First-principles data

GaInMn6C2 (Fm-3m, #225) was studied in DFT-LDA (remark: doubtful: it includes the strain energy of another functional's geometry), where its energy of mixing from Mn3InC and Mn3GaC in the Pm-3m structure equals 10.66 meV/atom.